| compound | symmetry | case | functional | remark | result |
|---|---|---|---|---|---|
| polar Pca2₁ ZrO2 containing Lu on 6.25% of cation sites together with compensating O-site vacancies on 1.56% of O sites | - | uniform switching through the tetragonal structure, (001) film, ε_biax = +2%, one quasirandom Zr30Lu2O63 cell | HSE06 on r2SCAN+rVV10 geometries | not checked against measurements; the tetragonal structure is no minimum here, so the path may pass by others | barrier height for polarization switching 33.8 meV per formula unit |
| amorphous In-Ga-Zn oxide (In:Ga:Zn = 5:1:6) | - | Ga atom (bonded to 4 O at 1.80 to 1.88 Å), defect-free, quenched sample 5 | r2SCAN | such values missed their lab check; a learned potential made the glass | ⁷¹Ga QCC (C_Q) 13.7 MHz; asymmetry parameter η of the electric field gradient tensor 0.81 |
| amorphous InGaO_x (In/Ga = 1/1) | - | O atom (bonded to 3 In and 1 Ga; 3.32 Å from the defect) at an O vacancy holding two H (charge +2; as one H on metal and a hydroxyl; the missing O was bonded to 2 In and 2 Ga; nearest metals Ga at 2.0 Å, In at 2.3 Å, Ga at 2.3 Å, In at 3.0 Å and In at 3.3 Å) | r2SCAN | not checked against measurements; a learned potential made the glass; without the cell's charged background, about 0.2 eV higher per unit of positive charge; with the core hole its sign may differ | initial-state oxygen 1s core-electron binding energy minus its mean value in the film without defects 0.36 eV; defect-induced initial-state shift in the O 1s binding energy of the same atom 0.17 eV |
| amorphous In-Ga-Zn oxide (In:Ga:Zn = 3:2:1) | - | Ga atom (neighbours O at 1.82, 1.82 and 1.86 Å; H at 1.58 Å; nearest metal In at 2.90 Å; 1.58 Å from the defect) at an O vacancy holding two H (charge 0; as two H on metals; the missing O was bonded to 2 In and 1 Ga; nearest metals Ga at 2.0 Å, In at 2.0 Å, In at 2.2 Å, Ga at 3.2 Å and Ga at 3.4 Å) | r2SCAN | not checked against measurements; a learned potential made the glass; with the core hole its sign may differ | initial-state gallium 1s core-electron binding energy minus its mean value in the film without defects 0.07 eV; defect-induced initial-state shift in the Ga 1s binding energy of the same atom 0.11 eV |
| Ni3Si | Pm-3m | L1_2 structure, uniaxial tension along [110], all other stress components relaxed | PBEsol | past the first instability in r2SCAN | Cauchy stress at 5% tensile strain 11.6 GPa; Cauchy stress at 7.5% tensile strain 14.5 GPa; Cauchy stress at 8.8% tensile strain 15.2 GPa; Cauchy stress at 10% tensile strain 15.4 GPa; Cauchy stress at 11.2% tensile strain 15.1 GPa; Cauchy stress at 12.5% tensile strain 14.4 GPa |
| amorphous GaZnO_x (Ga/Zn = 1/2) | - | O atom (bonded to 1 Ga and 3 Zn; 3.15 Å from the defect) at an O vacancy holding one H (charge -1; as H on metal; the missing O was bonded to 1 Ga and 2 Zn; nearest metals Zn at 1.3 Å, Zn at 2.0 Å, Ga at 2.7 Å, Ga at 3.2 Å and Ga at 3.4 Å) | LAK on r2SCAN geometries | such values missed their lab check; a learned potential made the glass; metals trap two of the electrons, and in HSE06 such forms are almost never as stable as charge +1 | ¹⁷O quadrupolar coupling constant C_Q -3.70 MHz |
| gaseous Co(C4H6) | - | name: (butadiene)cobalt | ωB97M-V//ωB97X-D3(BJ) | not checked against measurements; a ground state's spin is unsure; spin-contaminated | EA (adiabatic) 0.57 eV |
| interstitial O near the interface of Al2O3 on cation-terminated In0.5Ga0.5As(001) | - | 0.7 Å into the In0.5Ga0.5As from interface 2, the lower cation-terminated (001) face of In0.5Ga0.5As against Al2O3, bonded to 1 As + 1 In at charge +2, bonded to 1 Al + 1 Ga + 1 In at charge -2 | HSE06 | one site in one model; a metastable level; includes a wider rearrangement of the stack; the defect moves or rebonds away from this site; not converged with the cell's size; a charge may be bound only by the small cell; its depth differs with its charge; this method missed its lab check; includes rebonding | vertical charge transition level above the In0.5Ga0.5As VBM (charge -1 → -2) 0.81 eV; E_relax after vertical transition (-1 → -2) 0.75 eV; ΔQ = (Σ m_i ΔR_i²)^½ between charge states -1 and -2 5.5 amu^½ Å |
| rhombohedral BaTiO3 | R3m | interstitial Mg (Mg_{i}) | r2SCAN with HSE06 band edges | a lower state may be missing; a further charge may be stable | max. stable charge state q 2 e; lowest stable defect charge state 0.00 e |
| a-Si3N4 with 4.3 NH2/nm² and 4.3 NH/nm² | - | etch step (*N)3SiF + HCl(g) → (*N)2SiClF + *NH (HCl breaking the Si-N back bond), attack on the 1.74 Å bond of the Si with pre-reaction bonds to F (1.61 Å) and N (1.74, 1.74, 1.75 Å), in a cell of 1.16 nm² | RPBE//r2SCAN+rVV10 | r2SCAN+rVV10 missed its lab check on barriers; a higher saddle may lie on the way; its edge-sharing tetrahedra may be unusually reactive; one patch of a glass that a learned potential made; one site of one small amorphous model; the saddle covers only a later part of the step; the saddle covers only part of the step; the surface is metastable, as it has a lower form | reverse activation energy 1.53 eV |
| a free-standing (111) film of 6 cation layers cut from cubic (fluorite, Fm-3m) CeO2 | - | 1×2 cell, bare, doped with 2 Gd for Ce and 1 O vacancy per 102 Å² cell, dopants in the second cation layer | LDA on r2SCAN+rVV10 geometries | the same calculation in r2SCAN+rVV10 missed its lab check | dopant segregation energy relative to the middle of the slab (negative = favorable) -0.179 eV per Gd |
| clean Ta(110) single-crystal surface | - | ordered monolayer of the alkyne C12H5F17 (R-C≡CH → RCC* + ½ H2, R = 1H,1H,2H,2H-perfluorodecyl), packing density 3.26 molecules/nm², 1 per supercell | rev-vdW-DF2 | this kind of calculation missed its lab check; such tilts were far too large | chain tilt θ_t away from the perpendicular to the surface 32 degrees |
| initially clean Cu(111) with 6.1 I atoms added per nm² | - | recoil ejection of CuI from the surface, kick along the outward normal to the group CuI as a whole with ligands that it shared with its neighbours, which has 9 Cu-Cu and 2 I-Cu bonds to the surface and whose Cu lies 2.22 Å below the highest atom, 0.66 nm² cell at 0 K | RPBE on r2SCAN geometries | the same calculation in r2SCAN missed its lab check on differences between elements' cohesive energies | energy cost of removing a neutral CuI group with both fragment and surface held rigid 2.88 eV |
| C-type Y2O3 | - | Y-site Ni (Ni_{Y}), charge -1, spin 1, on the Y site with 6 O at a mean 2.28 Å, about S6 symmetry, nucleus: Y with 6 O at 2.22 to 2.36 Å, 3.97 Å from the atom with the most spin, mean of 6 alike | HSE06 | hardly checked against measurements for such a metal; the isotropic part lacks core polarization | smallest-magnitude principal component of A(⁸⁹Y) -0.25 MHz; ⁸⁹Y hyperfine A-tensor eigenvalue of second-largest magnitude -0.36 MHz; yttrium-89 principal hyperfine coupling of greatest magnitude -0.55 MHz |
| TaB2 | P6/mmm | Ge on B's site | r2SCAN | not checked against measurements; the ideal crystal is unstable in this method | solution energy of Ge relative to bulk Ge and bulk B 5.30 eV |
| silicon (100) surface in the 2×1 reconstruction with one chlorine atom at each end of every dimer | - | etch step Cl2(g) → Cl (held as an anion, near the surface but with no covalent bond to it) + Cl (on the site's own Si and its neighbour Si), with the surface's Si-Si (the named bond) parted (the first reaction of Cl2 near the Si-Si dimer bond of (*Si)2(*SiCl)SiCl; biaxially strained by -2%), cell area 1.14 nm² | HSE06-D3(BJ)//r2SCAN+rVV10 | r2SCAN+rVV10 missed its lab check on barriers; another bond may react more easily | activation energy E_a with respect to the adsorbed reactant state 0.89 eV; relative TS energy (separated reactants = 0) 0.71 eV; reverse activation energy 0.55 eV; overall energy barrier (largest rise from any state to a later one) 0.89 eV |